Calculated properties

α-cristobalite SiO2(101) with 4.9 single silanols per nm², band of the symmetric N-C stretch of CH3 bonded to N (mixed with the rock of CH3 bonded to N; Si-N stretch of N bonded to two C and Si; the higher in wavenumber of 2 such; one mode per cell) at the reacting site after the step O-H* + SiMe2(NMe2)2 → O-SiMe(NMe2)2* + CH4, 1.6 nm² cell | PBEsol (remark: such values missed their lab check in r2SCAN+rVV10; the product may have lower forms) | harm. freq.: 997 1/cm